Simulation summary

rutile O2W (100), 12.5 Å thick by GGA-PBE → electron work function 5.91 eV; vs measured: O2W (P21/c): work function 4.95 eV
TaMoSe4 in Cm, sheet, 4 layers by PBE+D3(BJ) → electron work function 5.45 eV
HfTe2, 2D form by GGA-PBE → electron work function 4.69 eV
tetragonal FeMn (101) in P4/mmm, 5.9 Å thick by DFT-LDA (remark: doubtful) → electron work function 5.47 eV
orthorhombic GeNi2Si (010) in Pmc2_1, 17.2 Å thick by DFT-LDA → electron work function 4.45 eV
CrTiHfN3 in Imm2, (010) surface, 6.5 Å film by HSE03 (remark: doubtful: this k-mesh is coarse for a metal) → electron work function 2.76 eV
monoclinic S4TaW in Cm, 2D form, 2L by rev-vdW-DF2 → electron work function 6.06 eV
tetragonal AlNaSi (100) in P4/nmm, 10.2 Å thick by AM05 → electron work function 3.28 eV
Co2GaAl, (110) film, about 8 Å thick, with Sn for the outermost Al by GGA-PBE → electron work function 4.50 eV
NaCrSe2 in R-3m, (11-20) surface, 3.7 Å film by DFT-LDA → electron work function 4.19 eV
orthorhombic AlGaScTa (110) in Pmm2, 4.7 Å thick by GGA-PBEsol → electron work function 4.02 eV
orthorhombic I2MgO2Sn in Pmm2, 2D form, thickness 1 layer by PBE+D3 (remark: doubtful) → electron work function 5.69 eV
C, sheet by GGA-PBE (remark: doubtful) → electron work function 4.22 eV
SbInSeTe2 in R3m, sheet, 3 layers by DFT-LDA (remark: doubtful) → electron work function 4.48 eV
Cu, (0001) thin film, t ≈ 14 Å, outermost Cu atoms replaced with Ag by GGA-PBEsol (remark: doubtful) → electron work function 4.75 eV
Si3C2Ge in I-4m2, (100) surface, 9.8 Å film by GGA-PBE (remark: doubtful: the k-mesh, or the interpolation on it, may be too coarse) → electron work function 4.58 eV
C54 Si2Ti (010), 4.1 Å thick by DFT-LDA → electron work function 4.66 eV; vs measured: Si2Ti (Fddd): work function 3.95 eV
orthorhombic NiPtSi2 (100) in Pmn2_1, 3.5 Å thick by GGA-PBE → electron work function 4.54 eV
orthorhombic HfSi4Ti (110) in F222, 8.5 Å thick by r2SCAN meta-GGA → electron work function 4.10 eV
ZnPt, (001) film, about 7 Å thick, with Cd for the outermost Pt by GGA-PBEsol → electron work function 4.26 eV
rhombohedral C2HfTa (11-20) in R-3m, 9.7 Å thick by GGA-PBE → electron work function 3.71 eV
monoclinic NNi3Ru (010) in C2/m, 8.9 Å thick by GGA-PBE → electron work function 4.90 eV
HfZrN2 in P-6m2, (11-20) surface, 4.8 Å film by GGA-PBEsol → electron work function 3.66 eV
VNiF in R3m, (11-20) surface, 3.9 Å film by GGA-PBE → electron work function 4.10 eV
Ta6Mo in C2/m, (001) surface, 14.5 Å film by r2SCAN meta-GGA → electron work function 3.77 eV
S-Al2CuMg (001), 14.1 Å thick by GGA-PBEsol → electron work function 4.30 eV
tetragonal AgIn2Sn (110) in P4/mmm, 9.4 Å thick by GGA-PBEsol → electron work function 4.16 eV
hexagonal HfN2W (11-20) in P-6m2, 8.8 Å thick by r2SCAN meta-GGA → electron work function 4.34 eV
MoTe4W, Ta incorporated on the Mo sublattice in a sheet, 16.7% Ta-doped by GGA-PBE → electron work function 4.56 eV
ε-NTi2 (100), 19.8 Å thick by r2SCAN meta-GGA → electron work function 3.46 eV
NiSi, (001) film, about 8 Å thick by GGA-PBEsol → electron work function 4.47 eV
CoFe in Cmmm, (010) surface, 11.9 Å film by GGA-PBEsol → electron work function 5.06 eV